orthorhombic YNiSn in Pnma, no. 62, (1 0 1) slab by r2SCAN (remark: on (101), next to Ni and Y) → final-state energy for H₂S dissociation onto adjacent sites (r2SCAN) -2.58 eV
orthorhombic La₃Pd₃Zn₈ in Immm, no. 71, (0 0 1) slab by r2SCAN (remark: on (001), S next to La, H to La and Zn) → final-state energy for H₂S dissociation onto adjacent sites (r2SCAN) -2.18 eV
La2Pt3GaSi4 in P-4m2, (100) surface by r2SCAN (remark: on the LaPtGaSi2 side of (100), S next to La, H to La and Si) → final-state energy for H₂S dissociation onto adjacent sites (r2SCAN) -1.30 eV
hexagonal PrNiIn in P6̄2m, no. 189, (112̄1) slab by r2SCAN (remark: on the PrNi side of (11−21), S next to Ni and Pr, H to In and Pr) → final-state energy for H₂S dissociation onto adjacent sites (r2SCAN) -2.06 eV